First-principles data

4H(a)-tantalum diselenide, tungsten dopant on a tantalum site (site 2 of 3), substitution level 1/16
functional: r2SCAN+D3(BJ)
remark: doubtful: the cells may differ in a second way, such as a distortion that only some of them made, so their differences needn't come from the stated change
density of states within about 0.4 eV of the Fermi level: 0.589 states/eV per atom

BaSr2O3 (space group Immm)
functional: GGA-PBEsol
energy of formation: -2.7 eV/atom

ScTiNi (space group P6̄2m, No. 189)
functional: MS-B86bl
remark: doubtful: it includes the strain energy of another functional's geometry
energy of formation: -0.3 eV/atom

CrGeO₄ (space group I4₁md, No. 109)
functional: WC
net moment: 0.3 μB/atom

ordered Cd₀.₅Zn₀.₅S₀.₁₂₅Se₀.₈₇₅ (space group Pm, No. 6), mercury dopant on a cadmium site (site 4 of 4), substitution level 1/8
functional: HSE06 hybrid DFT
remark: doubtful: it includes the strain energy of another functional's geometry
substitution energy: 0.9 eV

TiTaNbMo₆ (space group Fmm2, No. 42), zirconium dopant on a niobium site, substitution level 1/4
functional: r2SCAN+SOC
density of states within about 0.4 eV of the Fermi level: 0.711 states/eV per atom

ZrVN₂ (space group P3m1, No. 156), niobium dopant on a zirconium site (site 1 of 3), doped with 16.7% niobium
functional: MS0
density of states within about 0.4 eV of the Fermi level: 0.551 states/eV per atom

Sc3Ir2Co (space group P-3m1), Zr substituting for Sc (next to 1 Co and 7 Ir), 16.7% Zr
functional: GGA-PBEsol
lattice constant a: 4.499 Å
lattice constant c: 10.98 Å
mean distance from the doped site to its 8 nearest neighbours: 2.747 Å
change in volume per atom: 1.877 %